Simulation summary

crystal & symmetry & case & functional & remark & result \\
\hline
hexagonal lanthanum oxide & - & Y–Y defect pair (Y_{La}–Y_{La}), charge +1, spin 1/2, about Cs symmetry, nucleus: O with 1 O at 2.36 Å, 2 Y at 2.56 Å and 4 La at 2.64 to 3.08 Å, with the most spin & PBEsol on HSE06 geometries & - & ¹⁷O Fermi contact term -35.9 MHz; anisotropic part b of the ¹⁷O hyperfine interaction (A∥ = a_iso + 2b) -73.1 MHz; ¹⁷O nuclear quadrupole coupling e²Qq/h -8.21 MHz; net spin within the atom's Voronoi cell 0.509 electrons \\
quartz (silica) & P3₂21 & Zr–S defect pair (Zr_{Si}–S_{O}), charge +1, spin 1/2, about C1 symmetry, nucleus: O with 2 Si at 1.61 to 1.62 Å, 3.24 Å from the atom with the most spin & DD-PBE0 on HSE06 geometries & - & ¹⁷O Fermi contact term -7.30 MHz; anisotropic part b of the ¹⁷O hyperfine interaction (A∥ = a_iso + 2b) -1.86 MHz; ¹⁷O nuclear quadrupole coupling e²Qq/h -5.48 MHz; net spin within the atom's Voronoi cell 0.015 electrons \\
monoclinic hafnium oxide & - & Zr–Ca defect pair (Zr_{Hf}–Ca_{Hf}), charge -1, spin 1/2, about C1 symmetry, nucleus: O with 1 O at 2.13 Å and 4 Hf at 2.21 to 2.34 Å, 2.13 Å from the atom with the most spin & DD-PBE0 on HSE06 geometries & this charge is never the stable one & ¹⁷O Fermi contact term -68.1 MHz; anisotropic part b of the ¹⁷O hyperfine interaction (A∥ = a_iso + 2b) -57.5 MHz; ¹⁷O nuclear quadrupole coupling e²Qq/h -5.64 MHz; net spin within the atom's Voronoi cell 0.351 electrons \\
monoclinic gallium oxide & - & Li–Fe defect pair (Li_{Ga}–Fe_{Ga}), charge +1, spin 3, on the Ga site with 4 O at a mean 1.84 Å and the Ga site with 6 O at a mean 2.00 Å, about C1 symmetry, nucleus: O with 2 Ga at 1.89 to 2.01 Å and 1 Li at 1.92 Å, 3.54 Å from the atom with the most spin & PBEsol on HSE06 geometries & not a gapped ground state in this method & ¹⁷O Fermi contact term -5.74 MHz; anisotropic part b of the ¹⁷O hyperfine interaction (A∥ = a_iso + 2b) -15.8 MHz; ¹⁷O nuclear quadrupole coupling e²Qq/h -7.79 MHz; net spin within the atom's Voronoi cell 0.625 electrons \\
tetragonal strontium titanate & I4/mcm & Pt on the Ti site, charge -1, spin 1/2, about C1 symmetry, nucleus: O with 1 Ti at 1.81 Å, 1 Pt at 2.17 Å and 3 Sr at 2.53 to 2.91 Å, 2.17 Å from the atom with the most spin & HSE06 & some of the distortion may be the host's own & ¹⁷O Fermi contact term -133 MHz; anisotropic part b of the ¹⁷O hyperfine interaction (A∥ = a_iso + 2b) -16.5 MHz; ¹⁷O nuclear quadrupole coupling e²Qq/h -3.21 MHz; asymmetry of the EFG tensor 0.15; net spin within the atom's Voronoi cell 0.111 electrons; l = 0 projected spin population in the atom's PAW sphere 0.015 electrons \\
monoclinic ZrO2 & P21/c & Si on Zr's site next to interstitial O, charge -1, spin 1/2, about C1 symmetry, nucleus: O with 1 O at 1.99 Å and 3 Zr at 2.16 to 2.17 Å, 1.99 Å from the atom with the most spin & r²SCAN on HSE06 geometries & this charge is never the stable one; in a test radical the isotropic part was over 25% off the all-electron value & ¹⁷O Fermi contact term -84.2 MHz; anisotropic part b of the ¹⁷O hyperfine interaction (A∥ = a_iso + 2b) -73.3 MHz \\
rutile TiO2 & P42/mnm & Al on Ti's site next to interstitial H, charge -1, spin 1/2, about C1 symmetry, nucleus: O with 3 Ti at 1.88 to 2.03 Å, 2.03 Å from the atom with the most spin & DD-PBE0 on HSE06 geometries & - & ¹⁷O Fermi contact term 5.01 MHz; anisotropic part b of the ¹⁷O hyperfine interaction (A∥ = a_iso + 2b) -2.32 MHz; ¹⁷O nuclear quadrupole coupling e²Qq/h 1.23 MHz; net spin within the atom's Voronoi cell 0.013 electrons \\
alpha-alumina & R3̄c & N–Ca defect pair (N_{O}–Ca_{Al}), charge +1, spin 1/2, about C1 symmetry, nucleus: O with 4 Al at 1.82 to 2.02 Å, 2.71 Å from the atom with the most spin & HSE06 & this charge is never the stable one & ¹⁷O Fermi contact term -4.85 MHz; anisotropic part b of the ¹⁷O hyperfine interaction (A∥ = a_iso + 2b) -3.88 MHz; ¹⁷O nuclear quadrupole coupling e²Qq/h 2.74 MHz; asymmetry of the EFG tensor 0.75; net spin within the atom's Voronoi cell 0.021 electrons; l = 0 projected spin population in the atom's PAW sphere 0.001 electrons \\
rutile germanium dioxide & P4₂/mnm & Si–N defect pair (Si_{Ge}–N_{O}), charge 0, spin 1/2, about C2v symmetry, nucleus: O with 3 Ge at 1.87 to 1.92 Å, 2.72 Å from the atom with the most spin, mean of 4 alike & PBEsol on HSE06 geometries & - & ¹⁷O Fermi contact term -4.52 MHz; anisotropic part b of the ¹⁷O hyperfine interaction (A∥ = a_iso + 2b) -3.93 MHz; ¹⁷O nuclear quadrupole coupling e²Qq/h 7.53 MHz; net spin within the atom's Voronoi cell 0.022 electrons \\
ordered Hf₀.₅Zr₀.₅O₂ & Pc & Y–Y defect pair (Y_{Zr}–Y_{Hf}), polar orthorhombic phase, Hf and Zr in alternate (001) planes, charge -1, spin 1/2, about C1 symmetry, nucleus: O with 2 Hf at 2.12 to 2.16 Å, 1 O at 2.36 Å and 1 Y at 2.38 Å, with the most spin & PBEsol on HSE06 geometries & this charge is never the stable one & ¹⁷O Fermi contact term -25.9 MHz; anisotropic part b of the ¹⁷O hyperfine interaction (A∥ = a_iso + 2b) -72.1 MHz; ¹⁷O nuclear quadrupole coupling e²Qq/h -7.23 MHz; net spin within the atom's Voronoi cell 0.474 electrons \\
rutile SnO2 & P42/mnm & Re on Sn's site, charge +2, spin 1/2, about D2h symmetry, nucleus: O with 1 Re at 1.90 Å and 2 Sn at 2.21 Å, 1.9 Å from the atom with the most spin, mean of 2 alike & PBEsol on HSE06 geometries & - & ¹⁷O Fermi contact term 0.08 MHz; anisotropic part b of the ¹⁷O hyperfine interaction (A∥ = a_iso + 2b) 1.48 MHz; ¹⁷O nuclear quadrupole coupling e²Qq/h 2.86 MHz; net spin within the atom's Voronoi cell -0.008 electrons \\
MgO & Fm-3m & F on O's site next to interstitial H, charge +1, spin 1/2, about C3v symmetry, nucleus: O with 1 H at 1.92 Å and 6 Mg at 2.08 to 2.16 Å, 1.92 Å from the atom with the most spin, mean of 3 alike & DD-PBE0 on HSE06 geometries & this charge is never the stable one & ¹⁷O Fermi contact term -81.2 MHz; anisotropic part b of the ¹⁷O hyperfine interaction (A∥ = a_iso + 2b) -22.0 MHz; ¹⁷O nuclear quadrupole coupling e²Qq/h -0.95 MHz; net spin within the atom's Voronoi cell 0.128 electrons \\